Crystal & Space group & Case & Theory & Remark & Result \\
\hline
methylated a-SiO$_{2}$ slab modeling SiOCH, bearing 2.8 Si-CH$_{3}$ groups and 1.4 OH groups per nm² & - & (1-ethyl-1,4-cyclohexadiene)(ethylbenzene)ruthenium adsorbed on a full inhibitor layer of bis(dimethylamino)dimethylsilane (bound by SiMe2(NMe2)2 + H* → SiC4H12N* + C2H7N; 0.7 per nm²), 1.45 nm² cell & transition-state theory on r2SCAN+rVV10 & not checked against measurements; one patch of a glass that a learned potential made; the slab may have a lower form; with estimated vibrations & log10 of the rate constant of molecular desorption in s⁻¹ (150 °C) 11.9 \\
HfBr$_{4}$ over Mo(110) half covered by a (2×1) O adlayer in threefold hollows & - & coverage 0.89 per nm², intact & r2SCAN+rVV10 & partly dissociated, with a bond stretched by over 18% & net Bader charge on the adsorbate 0.12 e; work function change on adsorption 0.09 eV \\
3R-stacked bilayer WS$_{2}$ (AbA BcB) & - & at -2% biaxial strain, sites lettered from the bottom, anions in capitals & rev-vdW-DF2 & not checked against measurements & electrostatic potential step (vacuum above minus below) -53.8 mV; interlayer shear mode of rigid layers 17.2 cm-1; interlayer breathing mode of rigid layers 29.4 cm-1; splitting of the top two valence bands at K 61 meV; mean electrostatic potential at the upper layer's atoms minus the lower's -52.4 mV \\
diamond cubic Si & Fd-3m & Ga on Si's site next to a vacancy of Si, charge 0, spin 1/2, about Cs symmetry, nucleus: Si with 4 Si at 2.36 Å, 5.91 Å from the atom with the most spin, mean of 2 alike & PBEsol on HSE06 geometries & the isotropic part lacks core polarization & isotropic ²⁹Si hyperfine coupling a -13.1 MHz; axial ²⁹Si hyperfine coupling b (A∥ = a + 2b) -1.91 MHz \\
amorphous multicomponent oxide with In, Ga and Zn cations in a mole ratio of 1:1:2 & - & O atom (bonded to 1 In and 2 Ga at 1.84 to 2.15 Å), defect-free, quenched sample 6 & LAK on r2SCAN geometries & such values missed their lab check; a learned potential made the glass & quadrupole coupling C_Q of ¹⁷O -3.83 MHz \\
a-InGaZnO$_{4}$ at a low density of 5.24 g/cm³ & - & Zn atom (bonded to 4 O; 2.57 Å from the defect) at interstitial H (charge +1; as a hydroxyl; nearest metals Ga at 2.3 Å, Zn at 2.6 Å, Zn at 2.8 Å, Ga at 3.3 Å and In at 3.5 Å) & r2SCAN & such values missed their lab check; a learned potential made the glass & quadrupole coupling C_Q of ⁶⁷Zn 13.0 MHz; field-gradient asymmetry η 0.64 \\
dissociation of adsorbed N$_{2}$O into adsorbed NO and N on Ru(0001) with 1.3 preadsorbed ethylbenzene molecules per nm² & - & 1.59 nm² cell, PhEt: ethylbenzene & rev-vdW-DF2 & - & N-N distance in the transition state (breaking bond) 1.67 Å; magnitude of the transition state's imaginary frequency (rigid slab) 331 cm-1; net Bader charge on the adsorbate in the transition state -1.29 e; zero-point correction to the forward barrier -0.02 eV \\
HfO$_{2}$($\bar{1}$11) (monoclinic, fluorinated surface, 18.3 F/nm²) & - & ligand transfer F* + TiCl4 → Cl* + TiFCl3, which hands Cl to a top Hf atom (originally bonded to 5 F and 3 O), 1.31 nm² cell & HSE06-D3(BJ)//r2SCAN+rVV10 & r2SCAN+rVV10 missed its lab check on barriers; a higher saddle may lie on the way; the saddle may be that of another motion; the starting site has a lower form; the surface is metastable, as it has a lower form & activation barrier (from the adsorbed state) 0.43 eV; transition-state energy (relative to the separated reactants) -0.39 eV; reverse barrier (from the adsorbed products) 0.08 eV \\
free-standing brookite TiO$_{2}$(100) slab with 6 cation layers & - & indexed on a 9.2 × 5.4 × 5.1 Å cell, with 1 H2O taken up on each face per 28 Å² cell & r2SCAN on r2SCAN+rVV10 geometries & the same calculation in r2SCAN+rVV10 missed its lab check & surface energy (mean of both faces, relative to the crystal and free H2O at 0 K) 0.39 J/m2; energy change from the bare film (per H2O taken up, negative if favorable) -1.326 eV \\
ScAl$_{3}$ & Pm$\bar{3}$m & substitutional Nb solute on the Al site at a coherent (111) twin boundary, a mirror twin & r2SCAN (VASP) & - & relaxation volume (far from the fault) 7.4 Å³ \\
clean Cu(111) & - & reaction [C6H6N]* + HfCpCl3 → Cl* + [C6H6N]Hf(C5H5)Cl2 (HfCpCl3 = trichloro(cyclopentadienyl)hafnium) at a full inhibitor layer of aniline (bound by aniline → C6H6N* + ½ H2; 5.4 per nm²), 1.48 nm² cell & optB88-vdW//r2SCAN+rVV10 & not checked against measurements; a surface atom is drawn up, over an unknown barrier; an inhibitor lifts off the surface, over an unknown barrier; from a constrained structure, not a true saddle; includes a rearrangement of the surface; the top may be a constrained point on the way into the layer; the true top may be higher & transition-state energy (relative to the separated reactants) 0.75 eV; activation barrier (from the adsorbed state) 1.35 eV \\
HfSiO4 & I41/amd & vacancy of O, in its lowest form at each charge & DD-r2SCAN & not checked against measurements & transition level above valence band (+2/0) 4.08 eV; pressure coefficient of the transition level's height above the valence band (+2/0) -17 meV/GPa; pressure coefficient of the transition level's depth below the conduction band (+2/0) 41 meV/GPa \\